First-principles data

formula, system, functional, remark, result
vacant oxygen site near the boundary between amorphous SiO2 and the (-201) face of β-phase Ga2O3, "3.7 Å into the β-Ga2O3 from interface 1, at a site bonded to 3 Ga, Fermi level at the VBM of β-Ga2O3, against O2 molecules", HISS, one site in one model; not checked against measurements, formation energy (charge 0) 4.68 eV
Si vacancy near the interface between SiO2 and relaxed Si0.75Ge0.25(001), "1.2 Å into the Si0.75Ge0.25 from interface 1, at a site bonded to 1 Ge + 1 O + 2 Si, Fermi level at the VBM of Si0.75Ge0.25, against Si", HISS, one site in one model; includes a wider rearrangement of the stack; its rebonding leaves an atom further out short of a bond; not converged with the cell's size; not checked against measurements, formation energy (charge -1) 4.09 eV; formation energy (charge -2) 5.46 eV
missing O atom near the interface of a HfO2 film on GaN(0001), "interface 1, GaN (0001) (Ga face)/amorphous HfO2, d = 3.0 Å into the HfO2, site bonded to 3 Hf atoms, Fermi level at the VBM of GaN, against O2 molecules", r2SCAN, one site in one model; not checked against measurements, formation energy (charge 0) 6.03 eV
interstitial O near the interface of amorphous Al2O3 on bixbyite In2O3(001), "0.0 Å into the amorphous Al2O3 from interface 2, bonded to 1 Al + 1 In + 1 O at charge +2, bonded to 4 In at charge -2, Fermi level at the VBM of bixbyite In2O3, against O2 molecules", HISS, one site in one model; not converged with the cell's size; not checked against measurements, formation energy (charge +2) -2.53 eV
OOH adsorbed on Ru(0001) precovered with 11.8 O per nm², 1.02 nm² cell, RPBE//rev-vdW-DF2, the same calculation in rev-vdW-DF2 missed its lab check on clean surfaces; an adsorbed state may be short-lived, formation energy (against H2O(g) and H2(g)) 4.15 eV
C2H5 on CO-precovered Mo(110) (10.7 CO/nm²), 1.12 nm² of surface per periodic cell, RPBE//rev-vdW-DF2, the same calculation in rev-vdW-DF2 missed its lab check on clean surfaces, formation energy (against CH4(g) and H2(g)) 3.33 eV; change in adsorption energy from the clean surface (positive if weaker) 2.00 eV
"CHCN on θ-CuAl2(101), Al/Cu termination", -, r2SCAN+rVV10//rev-vdW-DF2, the same calculation in rev-vdW-DF2 missed its lab check, "formation energy (against CH4(g), NH3(g) and H2(g)) 3.36 eV"
SiHCl2 adsorbed on Si-terminated PtSi(011) (axes b < a < c) precovered with 4.4 PF3 per nm², 1.58 nm² of surface per periodic cell, r2SCAN+rVV10//rev-vdW-DF2, "the same calculation in rev-vdW-DF2 missed its lab check on clean surfaces; the surface itself rearranges; the layer rearranges into a higher form than its reference, and a lower one may exist; an adsorbed state may be short-lived; the layer has a lower arrangement that the search missed; the search may have missed a lower arrangement of the layer", "formation energy (against HCl(g), SiH4(g) and H2(g)) -2.31 eV; change in adsorption energy from the clean surface (positive if weaker) 0.54 eV"
interstitial O near the interface of Al2O3 on As-terminated In0.5Ga0.5As(001), "0.2 Å into the In0.5Ga0.5As from interface 1, the upper As-terminated (001) face of In0.5Ga0.5As against Al2O3, bonded to 1 Al + 1 As at charge +2, bonded to 1 Al + 1 As at charge 0, Fermi level at the VBM of In0.5Ga0.5As, against O2 molecules", HSE06, one site in one model; not checked against measurements, formation energy (charge +2) -2.35 eV
"SiHI2(ads) on NbSi2(10-12) (Si-term., 7.8 CH3/nm² preadsorbed)", 1.53 nm² of surface per periodic cell, rev-vdW-DF2, "this method missed its lab check on clean surfaces; the surface itself rearranges; the layer rearranges into a higher form than its reference, and a lower one may exist; an adsorbate has partly split; may include a further rebuilding of the surface", "formation energy (against HI(g), SiH4(g) and H2(g)) -1.74 eV"
atomic H adsorbed on Ni-terminated δ-Ni2Si(100) (axes b < a < c) precovered with 15.3 Si per nm², 1.05 nm² cell, RPBE//rev-vdW-DF2, the same calculation in rev-vdW-DF2 missed its lab check on clean surfaces, formation energy (against H2(g)) -0.31 eV; change in adsorption energy from the clean surface (positive if weaker) -0.13 eV
CH3C(CH3)CH3 surface species on a NiAl(100) slab with aluminum termination, -, RPBE//rev-vdW-DF2, the same calculation in rev-vdW-DF2 missed its lab check, formation energy (against CH4(g) and H2(g)) 2.89 eV